Calculations on orthorhombic LiBaPd in Pnma, orthorhombic with r2SCAN yield a shear elastic modulus of 13 GPa and a Young's modulus of 35 GPa.

Calculations on cubic Sc<sub>3</sub>TaC<sub>3</sub> in I4<sub>1</sub>32, cubic with r2SCAN+rVV10 yield a shear elastic modulus of 119 GPa and a Young's modulus of 283 GPa.

With r2SCAN, we obtain for orthorhombic CuVMo<sub>3</sub>S<sub>8</sub> in Pnma, orthorhombic a shear elastic modulus of 41 GPa and a Young's modulus of 103 GPa.

With r2SCAN, we obtain for K2Ag2PdTe3 in P-4m2 a shear elastic modulus of 9 GPa and a Young's modulus of 24 GPa.

Calculations on Ba7CoV6O21Cl4 in Cmcm with r2SCAN+U yield a shear elastic modulus of 25 GPa and a Young's modulus of 67 GPa.

With r2SCAN+rVV10, we obtain for LiInSeS in P-3m1 a shear elastic modulus of 15 GPa and a Young's modulus of 39 GPa.

Calculations on tetragonal ThNiGe in P4/nmm, tetragonal with r2SCAN yield a shear elastic modulus of 42 GPa and a Young's modulus of 111 GPa.

Calculations on monoclinic Pt<sub>3</sub>Si with PBEsol yield a shear elastic modulus of 69 GPa and a Young's modulus of 188 GPa.

With r2SCAN, we obtain for tetragonal MnCo<sub>4</sub>Al<sub>5</sub> in P4/mmm, tetragonal a shear elastic modulus of 112 GPa and a Young's modulus of 269 GPa.

Calculations on rhombohedral MgScReN<sub>4</sub> in R3, rhombohedral with r2SCAN yield a shear elastic modulus of 18 GPa and a Young's modulus of 50 GPa.

Calculations on CsTi2Ir8Sb2 in P4/mmm with r2SCAN yield a shear elastic modulus of 70 GPa and a Young's modulus of 168 GPa.

Calculations on YPa3N4 in P4/nmm with r2SCAN yield a shear elastic modulus of 105 GPa and a Young's modulus of 270 GPa.

With r2SCAN+rVV10, we obtain for trigonal NiGa<sub>2</sub>Se<sub>4</sub> in P-3m1, trigonal a shear elastic modulus of 23 GPa and a Young's modulus of 59 GPa.

With r2SCAN+rVV10, we obtain for rhombohedral FeAl<sub>2</sub>Te<sub>4</sub> in R-3m, rhombohedral a shear elastic modulus of 18 GPa and a Young's modulus of 44 GPa.

Calculations on tetragonal WP in I4<sub>1</sub>md, tetragonal with r2SCAN yield a shear elastic modulus of 129 GPa and a Young's modulus of 332 GPa.

Calculations on monoclinic Mo<sub>3</sub>O<sub>8</sub> in P2<sub>1</sub>, monoclinic with r2SCAN+U yield a shear elastic modulus of 33 GPa and a Young's modulus of 89 GPa.

With r2SCAN, we obtain for tetragonal CrNbN in P4/nmm, tetragonal a shear elastic modulus of 164 GPa and a Young's modulus of 397 GPa.

With r2SCAN, we obtain for orthorhombic Sc<sub>2</sub>Ni<sub>2</sub>In in Cmmm, orthorhombic a shear elastic modulus of 40 GPa and a Young's modulus of 105 GPa.

With r2SCAN+U, we obtain for monoclinic AlTi<sub>15</sub>O<sub>32</sub> in Cm, monoclinic a shear elastic modulus of 63 GPa and a Young's modulus of 170 GPa.

Calculations on hexagonal Zn<sub>15</sub>Al in P-6m2, hexagonal with r2SCAN+rVV10 yield a shear elastic modulus of 49 GPa and a Young's modulus of 123 GPa.

Calculations on triclinic Cs<sub>16</sub>Li<sub>16</sub>Co<sub>7</sub>O<sub>28</sub>(BO<sub>3</sub>)F in P1, triclinic with r2SCAN+U yield a shear elastic modulus of 18 GPa and a Young's modulus of 48 GPa.

With r2SCAN, we obtain for RbGa3O5 in Pna21 a shear elastic modulus of 34 GPa and a Young's modulus of 88 GPa.

Calculations on cubic Li<sub>2</sub>PtSn in F-43m, cubic with r2SCAN+rVV10 yield a shear elastic modulus of 34 GPa and a Young's modulus of 91 GPa.

With r2SCAN+rVV10, we obtain for rhombohedral ordered In<sub>0.5</sub>Al<sub>0.5</sub>Sb<sub>0.5</sub>As<sub>0.5</sub> in R3m, rhombohedral a shear elastic modulus of 30 GPa and a Young's modulus of 77 GPa.

Calculations on monoclinic BiHgO<sub>2</sub>Cl in P2<sub>1</sub>/m, monoclinic with r2SCAN+D4 yield a shear elastic modulus of 18 GPa and a Young's modulus of 47 GPa.

Calculations on cubic LiAuSi in F-43m, cubic with r2SCAN yield a shear elastic modulus of 19.7 GPa and a Young's modulus of 54.8 GPa.

Calculations on orthorhombic TiGeSe<sub>3</sub> in Fddd, orthorhombic with r2SCAN+rVV10 yield a shear elastic modulus of 28 GPa and a Young's modulus of 67 GPa.

With PBEsol, we obtain for cubic Bi<sub>2</sub>Ru<sub>2</sub>O<sub>7</sub> in Fd-3m, cubic a shear elastic modulus of 100 GPa and a Young's modulus of 256 GPa.

Calculations on monoclinic La<sub>4</sub>CdGa<sub>3</sub> in Cm, monoclinic with r2SCAN yield a shear elastic modulus of 19 GPa and a Young's modulus of 50 GPa.

Calculations on hexagonal ordered MgSe<sub>0.5</sub>S<sub>0.5</sub> in P-6m2, hexagonal with r2SCAN+rVV10 yield a shear elastic modulus of 43 GPa and a Young's modulus of 108 GPa.

With r2SCAN, we obtain for orthorhombic TaNi<sub>5</sub>Be<sub>2</sub> in Cmmm, orthorhombic a shear elastic modulus of 66 GPa and a Young's modulus of 178 GPa.

With r2SCAN+rVV10, we obtain for tetragonal PbSnTe<sub>2</sub> in P4/m, tetragonal a shear elastic modulus of 10 GPa and a Young's modulus of 26 GPa.